Ga4Al2N3As3 in P-4m2; PET-OMat-S (machine-learned potential); compression modulus: 95 GPa
BaCd2O3 in Immm; DFT-PBEsol; compression modulus: 107 GPa
YTaO4 in C2/m; PET-OMat-S+D3(BJ) (machine-learned potential); compression modulus: 152 GPa
Y2RhGe in Amm2; PET-OMAD-S (machine-learned potential); compression modulus: 91 GPa
Zr6RhNi in Pm-3; MACE-MPA-0 (machine-learned potential); compression modulus: 109 GPa
MgTe in Fm-3m; DFT-r2SCAN; compression modulus: 51 GPa
La2AgCu in Fm-3m; DFT-PBEsol; compression modulus: 59 GPa
Nb10SnPb in C2/m; PET-OMat-S (machine-learned potential); compression modulus: 156 GPa
TaNbCN in P63mc; MACE-MPA-0 (machine-learned potential); compression modulus: 331 GPa
Na2LiAgAu2C6 in C2; DFT-PBEsol; compression modulus: 36 GPa
Hf2TaRu in P4/mmm; DFT-PBEsol; compression modulus: 174 GPa
LuScNb2O8 in Cm; DFT-PBEsol; compression modulus: 157 GPa